HSE06 gives a defect pair of a substitutional C impurity at the O site and a substitutional Sn impurity at the Ga site (C(O)–Sn(Ga)) in monoclinic Ga₂O₃ (charge 0, spin 1/2, on the Ga site with 6 O at a mean 2.00 Å and the O site with 3 Ga at a mean 1.87 Å, about Cs symmetry, nucleus: Ga with 6 O at 1.95 to 2.11 Å, 3.36 Å from the atom with the most spin) (remark: this charge is never the stable one) a ⁶⁹Ga nuclear quadrupole coupling eQV_zz/h of 13.3 MHz, a quadrupole asymmetry parameter of 0.56, a N↑ − N↓ in the atom's Voronoi cell of 0.000 electrons and a local p-channel spin population (PAW-sphere projection) of -0.001 electrons.
DD-PBE0 on HSE06 geometries gives a defect pair of a substitutional Zn impurity at the Ga site and a missing Ga atom (Zn(Ga)–v(Ga)) in hexagonal GaN (charge -1, spin 3/2, about C1 symmetry, nucleus: Ga with 4 N at 1.90 to 1.97 Å, 1.9 Å from the atom with the most spin) a ⁶⁹Ga nuclear quadrupole coupling eQV_zz/h of 14.0 MHz and a N↑ − N↓ in the atom's Voronoi cell of -0.003 electrons.